formula	case	method	remark	result
interstitial N at the (111) twin boundary in MnP-type NiSi	most stable site, one solute atom per 1.14 nm²	r²SCAN	-	solute-to-nearest-Si distance for the N solute 1.82 angstrom; solute-to-nearest-Ni distance for the N solute 2.01 angstrom; Bader charge of the N solute -1.97 e; N solute Voronoi volume 8.9 Å³
interstitial N at the coincidence interface of Si-terminated NiSi2(111) with Ti-terminated TiN(111)	most favorable segregation site, 1 solute per 0.88 nm², supercell with 7:12 surface cells, rotation angle 10.9°, in-plane strains in TiN of -2.8% and -2.8%	r²SCAN	an idealized interface, with no sites tried inside the TiN	solute-to-nearest-Si distance for the N solute 1.72 angstrom; solute-to-nearest-Ti distance for the N solute 1.94 angstrom; solute-to-nearest-Ni distance for the N solute 2.03 angstrom; Bader charge of the N solute -1.96 e; N solute Voronoi volume 9.6 Å³
N interstitial at the coincidence-site-lattice interface between NiAl(110) and Si-terminated 3C-SiC(111)	most favorable segregation site, 1 solute per 1.16 nm², supercell with 10:14 surface cells, rotation angle 10.9°, in-plane strains in SiC of 1.4% and -0.6%	r²SCAN	an idealized interface, with no sites tried inside the SiC	solute-to-nearest-Si distance for the N solute 1.71 angstrom; solute-to-nearest-Al distance for the N solute 1.83 angstrom; solute-to-nearest-Ni distance for the N solute 2.00 angstrom; Bader charge of the N solute -2.25 e; N solute Voronoi volume 9.2 Å³
C11b WSi2 (114)[1-10] symmetric tilt grain boundary containing interstitial N	lowest-energy site, one solute atom per 0.82 nm²	r²SCAN	-	solute-to-nearest-Si distance for the N solute 1.81 angstrom; solute-to-nearest-W distance for the N solute 2.24 angstrom; Bader charge of the N solute -2.20 e; N solute Voronoi volume 9.6 Å³
interstitial N at the Σ5 (310)[001] symmetric tilt grain boundary in fluorite NiSi2	most stable site, one solute atom per 0.92 nm²	r²SCAN	-	solute-to-nearest-Si distance for the N solute 1.77 angstrom; solute-to-nearest-Ni distance for the N solute 2.02 angstrom; Bader charge of the N solute -2.26 e; N solute Voronoi volume 10.2 Å³